Calculations on ZnMe2 adsorbed on α-cristobalite SiO2(101) with 4.9 single silanols per nm² (coverage 0.61 per nm², intact) with r2SCAN+rVV10 yield a shortest bond from adsorbate Zn to surface O of 2.37 Å and a largest change in Zn-C bond length on adsorption of 0.029 Å.
With r2SCAN+rVV10, we obtain for ZnEt2 adsorbed on hydroxylated β-Ga2O3(010), with 5.8 terminal OH and 5.8 bridging OH per nm² (coverage 0.73 per nm², intact) a shortest bond from adsorbate Zn to surface O of 2.40 Å and a largest change in Zn-C bond length on adsorption of 0.043 Å.
Calculations on ZnMe2 adsorbed on amorphous InGaZnO4 with 6.9 OH per nm² (coverage 0.86 per nm², intact) with r2SCAN+rVV10 (remark: one small patch, and a learned potential made the glass; the surface is metastable, as it has a lower form) yield a shortest bond from adsorbate Zn to surface O of 2.12 Å and a largest change in Zn-C bond length on adsorption of 0.055 Å.